Q: What does r2SCAN+rVV10//rev-vdW-DF2 give for the reaction chd* → cyclo[CH2CHCHCHCHCH]* + H* on Rh(111) precovered with 1.9 (EtCp) per nm² (1.57 nm² cell, chd: 1,3-cyclohexadiene) (remark: the same calculation in rev-vdW-DF2 missed its lab check on clean surfaces' barriers; the slab's lower magnetic state isn't used; the clean surface's cell may differ in width; the clean surface's value is doubtful)?
A: The transition-state destabilisation relative to the clean surface, both energies referenced to the gas (positive = less stable) is 0.47 eV.

Task: estimate the rev-vdW-DF2 result for the dissociation of adsorbed CH₃CH₂I into adsorbed CH₃CHI and H on CO-precovered Ru(0001) (9.8 CO per nm²) (1.02 nm² cell) (remark: this method missed its lab check on clean surfaces' barriers; the clean surface's value is doubtful; further bonds break past the saddle).
Answer: transition-state destabilisation relative to the clean surface, both energies referenced to the gas (positive = less stable) 1.08 eV

Q: What does RPBE//rev-vdW-DF2 give for the reaction Mo((CH3)3CN)2Cl2* + B* → Mo((CH3)3CN)2Cl* + BCl* on Mo(110) precovered with 24.0 B per nm² (1.75 nm² cell) (remark: the barrier may be far too high, as the path may not begin at the reactant's lowest pose; the search may have missed a lower arrangement of the layer; the clean surface was searched harder than the layer; the clean surface's cell may differ in width)?
A: The transition-state destabilisation relative to the clean surface, both energies referenced to the gas (positive = less stable) is 1.34 eV.

Task: estimate the RPBE//rev-vdW-DF2 result for Ir(CH₂CCH₂)(CO)₃(a) → Ir(CO)₃(a) + CH₂CCH₂(a) on Ir(111) precovered with 6.2 × 10¹⁴ CH₃C/cm² (1.61 nm² cell) (remark: the clean surface's cell may differ in width).
Answer: transition-state destabilisation relative to the clean surface, both energies referenced to the gas (positive = less stable) 3.06 eV

Q: What does rev-vdW-DF2 give for the reaction SiH3CH3* → SiH2CH3* + H* on Si-terminated CoSi2(111) precovered with 9.9 Cl per nm² (1.12 nm² cell) (remark: this method missed its lab check on clean surfaces' barriers; the layer has a lower arrangement that the search missed; the surface itself rearranges; the layer rearranges into a higher form than its reference, and a lower one may exist; may include a further rebuilding of the surface; it binds differently on the clean surface)?
A: The transition-state destabilisation relative to the clean surface, both energies referenced to the gas (positive = less stable) is 1.95 eV.